Calculations on the neutral point defect W(Se) (next to 2 Mo and 1 V) in WMo2VSe8 [Pmm2, No. 25] (24-atom cell, μ_i = μ_i(pure element)) with DFT (LDA) (remark: doubtful: it includes the strain energy of another functional's geometry) yield a defect formation enthalpy ΔH_f of 4.3 eV.

With DFT-r2SCAN, we obtain for a thin film exposing the (10-10) face of CaPtAl (around 12 Å in thickness, indices relative to the ordered structure's axes, outermost Ca exchanged for Mg) (remark: doubtful) a DOS within ~0.2 eV of E_F of 0.402 states/eV per atom.

With optB88-vdW, we obtain for a BaCaBiBr(10-11) slab [R-3m, No. 166] (slab thickness = 9.0 Å) an electron affinity χ of 2.5 eV.

Calculations on a Mg2LaZn4(100) slab [I4/mmm, No. 139] (slab thickness = 3.5 Å) with HISS+SOC (remark: doubtful: it includes the strain energy of another functional's geometry) yield a surface energy σ of 1.1 J m-2.

With PET-MAD-S 1.6 (machine-learned potential), we obtain for the neutral point defect Te(i) in Hg2Zn5Te7 [I-4m2, No. 119] (28-atom cell, μ_i = μ_i(pure element)) a defect formation enthalpy ΔH_f of 1.6 eV.

With mBEEF, we obtain for a Pt2Al(100) slab [Pnma, No. 62] (slab thickness = 8.1 Å) a DOS within ~0.2 eV of E_F of 0.447 states/eV per atom.

Calculations on Zr5C4 [R-3m] with PET-OMAD-S (machine-learned potential) yield a stiffness matrix element C44 of 30.26 GPa and a ν_H of 0.330.

With DFT-HSE06, we obtain for a two-dimensional crystal of BiSbSeTe2 an E_vac − E_VBM of 5.5 eV.

Calculations on the neutral point defect Zn(Sn) (4-fold site) in Sr2Rh4ZnSn3 [P-4m2, No. 115] (30-atom cell, μ_i = μ_i(pure element)) with LAK (remark: doubtful: it includes the strain energy of another functional's geometry) yield a defect formation enthalpy ΔH_f of 0.2 eV.

With DFT (LDA), we obtain for Ir substituting for Co (next to 6 Co, 3 Cu and 3 Ni) in Co4NiCu2 [R3m] (6.25% Ir) a DOS within ~0.4 eV of E_F of 1.157 states/eV per atom, a degree of spin polarisation around E_F of -53.04 %, a total spin moment per cell of 25.37 μ_B and a largest on-site spin moment of 1.565 μ_B.

Calculations on a SrCoSeO6(11-20) slab [P312, No. 149] (slab thickness = 9.7 Å) with r2SCAN+rVV10 yield an E_vac − E_VBM of 6.8 eV.

With DFT-HSE06, we obtain for a La3RhSe2(100) slab [I4/mmm, No. 139] (slab thickness = 8.5 Å) (remark: doubtful) a DOS within ~0.2 eV of E_F of 0.430 states/eV per atom.

Calculations on the (110) surface of AgAt [F-43m] (11.7 Å film) with DFT-PBEsol (remark: doubtful: the cells may differ in a second way, such as a distortion that only some of them made, so their differences needn't come from the stated change) yield an E_vac − E_VBM of 5.4 eV.

With HISS, we obtain for a NbW2(010) slab [Cmmm, No. 65] (slab thickness = 13.5 Å) a computed E_g of 0.0 eV.

Calculations on a Fr4RbBr5(010) slab [Immm, No. 71] (slab thickness = 10.9 Å) with HISS yield a computed E_g of 5.4 eV.

With DFT-r2SCAN, we obtain for a Ti4Pd4Zn(001) slab [I4/mmm, No. 139] (slab thickness = 3.8 Å) a work function φ of 3.9 eV.

Calculations on a neutral Nb-on-As antisite in TiNbCAs [P-3m1] (32-atom cell) with BEEF-vdW yield a DOS within ~0.4 eV of E_F of 0.391 states/eV per atom.

With vdW-DF3-opt1, we obtain for SiCN2 [Pmn21, No. 31] (remark: doubtful: it includes the strain energy of another functional's geometry) a ΔE_mix vs. Pnnm CN and Pnnm SiN of 241.2 meV/atom.

Calculations on an InAl2N3(010) slab [Cc, No. 9] (slab thickness = 4.9 Å) with DFT-r2SCAN yield an E_vac − E_VBM of 4.9 eV.

Calculations on a Cs2CaCl2I2(100) slab [I4/mmm, No. 139] (slab thickness = 5.4 Å) with DFT-HSE06 yield a computed minimum direct energy gap of 4.971 eV.

Calculations on LaBiFe2O6 [R32, No. 155] with WC yield a total magnetic moment per atom of 0.8 Bohr magnetons per atom.

Calculations on Ta2Se8ICl [P1, No. 1] with rev-vdW-DF2 yield an atomic volume of 26 A^3/atom.

With rev-vdW-DF2, we obtain for a two-dimensional crystal of Zr2SSe2Te [Cm, No. 8] (1-layer-thick film) (remark: doubtful: it includes the strain energy of another functional's geometry) an enthalpy of formation of -1.2 eV atom⁻¹.

Calculations on the (110) surface of AuZn2Ga [P4/mmm] (7.4 Å film) with r2SCAN+SOC yield a surface energy σ of 0.5 J m-2.

Calculations on the neutral point defect Al(Ir) in Ir2RhAl3 [P4/mmm, No. 123] (24-atom cell, μ_i = μ_i(pure element)) with DFT-r2SCAN yield a defect formation enthalpy ΔH_f of 2.6 eV.

Calculations on the point defect Ge(In) in Li2InGaS4 [I-4, No. 82] (sublattice concentration 1/4) with DFT-PBEsol yield a computed widest DOS gap near the Fermi level E_F of 1.666 eV and a computed HOMO-LUMO energy gap ΔE_HL of 0.000 eV.

Calculations on a two-dimensional crystal of ordered Hf0.6Ti0.4Se2 [C2/m, No. 12] (2-layer) with HSE06+D3 yield a computed E_g of 0.7 eV.

With PET-OMAD-S (machine-learned potential), we obtain for SrCu2SiS4 [I-42m] a lowest zone-center optical phonon frequency (negative if imaginary) of 60.76 cm⁻¹.

Calculations on a V2MoO6(100) slab [P42/mnm, No. 136] (slab thickness = 9.3 Å) with r2SCAN+rVV10 yield a DOS within ~0.2 eV of E_F of 0.255 states/eV per atom, a degree of spin polarisation around E_F of 99.93 % and a largest on-site spin moment of 1.212 μ_B.

With DFT-HSE06, we obtain for InGa2Al2Sb5 [Cm, No. 8] a computed widest DOS gap near the Fermi level E_F of 1.127 eV and a computed HOMO-LUMO energy gap ΔE_HL of 1.127 eV.

Calculations on a thin film exposing the (101) face of PtAl4Ge (roughly 14 angstroms thick, using the ordered phase's crystallographic axes) with v2-sregTM yield a DOS within ~0.2 eV of E_F of 0.246 states/eV per atom.

With DFT-HSE06, we obtain for a Hf2N2O(010) slab [P21/m, No. 11] (slab thickness = 3.4 Å) an electron affinity χ of 2.2 eV.